- Cd4TeSeS2 (Cm): DFT (r2SCAN) mean bond length between the Cd site and its 4 nearest neighbours 2.652 Å
- monoclinic Cd3ZnSSe3 (Pm): DFT (PBE) mean bond length between the Cd site and its 4 nearest neighbours 2.640 Å
- monoclinic SnCdO2 (P21/m): PBE+D3(BJ) mean bond length between the Cd site and its 4 nearest neighbours 2.315 Å
- monoclinic Cd7SeSTe5 (Cm): DFT (r2SCAN) mean bond length between the Cd site and its 4 nearest neighbours 2.774 Å
- monoclinic CoCd3O4 (Pm): DFT (PBEsol) mean bond length between the Cd site and its 4 nearest neighbours 2.195 Å
- monoclinic MgCd3O4 (Pm): DFT (PBEsol) mean bond length between the Cd site and its 4 nearest neighbours 2.193 Å
- CdSn2GeO4 (Cm): rev-vdW-DF2 mean bond length between the Cd site and its 4 nearest neighbours 2.336 Å
- CdZn3O4 (Cm): DFT (PBE) mean bond length between the Cd site and its 4 nearest neighbours 2.190 Å
- monoclinic ZnCdSn2O6 (Cm): DFT (PBE) mean bond length between the Cd site and its 4 nearest neighbours 2.231 Å
- trigonal CuCdO2 (P3m1): DFT (LDA) (remark: doubtful) mean bond length between the Cd site and its 4 nearest neighbours 2.129 Å
- CdZn5O6 (Cm): DFT (PBE) mean bond length between the Cd site and its 4 nearest neighbours 2.185 Å